Computed values

According to DFT-r2SCAN, IrY6O12 (#148) (uniaxial strain ε = +4.5% along [0001]) (remark: doubtful) has an electron effective mass of 2.19 m_e.

At the DFT-PBEsol level, a sheet of CdBr2 (on the lattice of CdCl2) shows an ionization potential of 6.89 eV.

At the HSE06+D3(BJ) level, Ga2STe2 (#12) shows a theoretical direct gap Eg,dir of 1.645 eV.

At the DFT-r2SCAN level, LiGaCl4 (I-4) (remark: doubtful: it relaxed to a cell whose proportions differ from the given one's by over 8%) shows a volume of 26.5 Å³ per atom.

According to WC, S (#221) has a theoretical band gap of 0.00 eV. In the lab, S (orthorhombic, Fddd) shows a band gap of 2.6 eV.

According to DFT-r2SCAN, PtNiCo2W2Ti2 (#65) ((001) plane strained biaxially by -0.5%) has a volume of 13.4 Å³ per atom.

According to PBEsol+DMFT, ZrVCrN3 (#156) ((0001) plane strained biaxially by +0.75%) has a largest long-lived d-shell local moment in the paramagnetic state of 2.425 Bohr magnetons and a maximum equal-time d-shell moment of 2.765 Bohr magnetons.

At the DFT-r2SCAN level, Co7Pt (Fm-3m) (+3% biaxial strain in the (001) plane) shows an electronic density of states near the Fermi level (within about 0.2 eV) of 0.811 states/eV per atom, a spin polarisation in the vicinity of the Fermi level of -67.87 %, a max. atomic spin moment ms of 2.003 Bohr magnetons and an average of the two in-plane principal stresses (tension taken as positive) of 4.993 GPa.

According to mBEEF, ordered Sr0.75Ca0.25S (#123) has a volume of 27.0 Å³ per atom.

According to DFT-PBEsol, ZnSr3O4 (#38) (with the lattice vectors of Ba3ZnO4) has a median of the energy distribution of optical transitions of 6.457 eV.

According to HSEsol, hexagonal diamond Si (P63/mmc) (-1.2% biaxial strain in the (11-20) plane) has a theoretical direct gap Eg,dir of 1.517 eV. Experimentally, unstrained Si (Fd-3m) has a smallest direct gap of 3.48 eV.

According to DFT-r2SCAN, Pb2SnHgTe4 (R-3m) has a unit cell dimension a of 4.530 Å, a c lattice constant of 43.97 Å, a density of 7.930 g cm⁻³ and an average nearest-neighbor distance of 3.165 Å.

According to ωB97X, HgAg2GeSe2Te2 (#1) has a theoretical band gap of 4.39 eV.

According to DFT-HSE06, Cu2LuMg (#225) has an electronic density of states near the Fermi level (within about 0.2 eV) of 0.629 states/eV per atom and a ⟨vF⟩ of 6.280 10⁵ m/s.

According to PET-OMat-S (machine-learned potential), MgSn3S4 (#221) has a softest optical mode frequency at q = 0 (negative if unstable) of -94.90 cm^-1.

According to DFT-PBEsol, Ca3Ga4Sn2 (C2/m) has a volume of 24.0 Å³ per atom.